bixbyite indium(III) oxide, beryllium replacing indium, on the In site with 6 O neighbours at a mean 2.19 Å, net spin 2 μB at charge +1 and 1 μB at charge 0 | HISS (remark: the same atoms are lower as another defect; such barriers missed their lab check, and real ones can be far lower) | classical electron capture barrier at charge +1 from the configuration coordinate diagram 0.14 eV | electron capture barrier from Marcus theory (initial charge state +1) 0.16 eV
single Mo-for-Ta substitution 0.8 Å under the terminating Si plane of TaSi2(10-12) | RPBE on rescaled rev-vdW-DF2 geometries (remark: the same calculation in rev-vdW-DF2 missed its lab check on pure metals) | substitution energy of Mo for Ta relative to bulk Mo and bulk Ta -0.08 eV | E_seg (vs. equivalent site 4.2 Å deep, negative when this site is preferred) -0.23 eV
isolated neutral Kr–I atom pair, lowest electronic state found, relative to the separate atoms | scalar-relativistic LDA (remark: not checked against measurements) | interaction potential at an internuclear distance of 0.3 Å 11108.0 eV | interaction potential at an internuclear distance of 0.35 Å 7594.1 eV | interaction potential at an internuclear distance of 0.4 Å 5260.0 eV | interaction potential at an internuclear distance of 0.45 Å 3726.8 eV | interaction potential at an internuclear distance of 0.5 Å 2736.0 eV | interaction potential at an internuclear distance of 0.6 Å 1586.1 eV
tetragonal P42/nmc ZrO2 with La substituting 6.25% of the cation sites and charge-compensating vacancies on 1.56% of the O sites, clamped to the polar phase's (111) plane at 0% biaxial strain, in its own lowest orientation, one quasi-random Zr30La2O63 cell | r2SCAN+rVV10 (remark: this method missed its lab check) | one third of the trace of the static dielectric tensor at fixed strain 48.8 | out-of-plane static permittivity at fixed strain, fourfold axis about 55° from the film normal 49.0 | minimum principal static dielectric constant (clamped, constant strain) 21.0 | intermediate principal static dielectric constant (strain-clamped) 59.3 | largest principal low-frequency dielectric constant, clamped (fixed strain) 66.1
zirconium disilicide (space group Cmcm), cobalt displaced off-center from the zirconium lattice site | PBEsol + defect scattering theory (remark: not checked against measurements) | orientationally averaged specific residual resistivity (dilute limit) 77.8 μΩ cm per at.%
amorphous SiO2 carrying 2.1 O-bound trimethylsilyl groups and 2.1 OH on each square nanometer, etch step (*O)3Si(OSi(CH3)3) + HCl(g) → (*O)2SiCl(OSi(CH3)3) + *OH (HCl breaking the Si-O back bond), at the Si that starts bonded to O at 1.59, O at 1.61, O at 1.65 and O at 1.65 Å, whose 1.65 Å bond breaks, 1.45 nm² cell | r2SCAN+rVV10 (remark: one patch of a glass that a learned potential made; one site of one small amorphous model) | outward dipole moment of the cell with the products adsorbed, relative to the unreacted surface 0.05 e Å
NiSi (space group Pnma), (101) surface, outer planes as cut: Ni/Ni/Si/Si at depths of 0.0/0.1/0.2/0.8 Å, axes: 5.2 × 3.4 × 5.6 Å | optB88-vdW//rev-vdW-DF2 (remark: not checked against measurements) | surface energy σ 1.92 J m-2
wurtzite beryllia (space group P63mc), indium replacing beryllium, charge -1, no free-carrier scattering, 1e20 defects/cm³, averaged over directions | HSE06 (partly with r2SCAN force constants) + T-matrix and Boltzmann transport (remark: the same calculation in r2SCAN missed its lab check on dopants that give free carriers; the defect's scattering is probably a little low; from a small supercell, whose images affect the defect strongly) | κ_lat(200 K) 122 W m⁻¹ K⁻¹ | κ_lat(400 K) 96.1 W m⁻¹ K⁻¹ | κ_lat(600 K) 76.9 W m⁻¹ K⁻¹
RuCp2 adsorbed on aminated monoclinic HfO2(001), with 3.8 bridging NH2 and 3.8 bridging OH per nm², coverage 0.95 per nm², intact | r2SCAN+rVV10 (remark: the surface is metastable, as it has a lower form) | Bader charge on the adsorbate (net, positive for electron loss) 0.00 e | vacuum energy level shift on adsorption -0.17 eV
PtSi (space group Pnma), free-standing 0.57 nm diameter [010] nanowire, 6 atoms per repeat, as Pt3Si3 | r²SCAN (remark: magnetic here, unlike the bulk, perhaps spuriously; another spin state competes) | largest local magnetic moment on any atom 0.07 Bohr magnetons | minimum atomic magnetic moment m_min (negative when opposite to the largest moment) 0.01 Bohr magnetons | Σμ_i over all atoms in the 6-atom cell 0.20 Bohr magnetons
isolated neutral Ni–Hf atom pair, lowest electronic state found, head-on collision, by centre-of-mass energy | scalar-relativistic LDA (remark: not checked against measurements) | apsis of the collision at 300 eV 0.842 Å | apsis of the collision at 1000 eV 0.640 Å | apsis of the collision at 3000 eV 0.4666 Å
reduced-density amorphous InGaZnO4 (ρ = 5.24 g cm⁻³), O atom (neighbours Ga at 1.83 Å (which has 4 O), Ga at 1.83 Å (4 O), Zn at 2.03 Å (4 O)), defect-free, quenched sample 4, 1 eV broadening, energy scale calibrated to ZnO's measured peak | LAK with a full core hole on r2SCAN geometries (remark: such values missed their lab check; a learned potential made the glass) | O K-edge onset energy (σ = 0.25 Mb) 532.13 eV | centroid energy of the O K-edge absorption spectrum between 528 and 548 eV 538.71 eV | position of the only O K-edge absorption peak 535.5 eV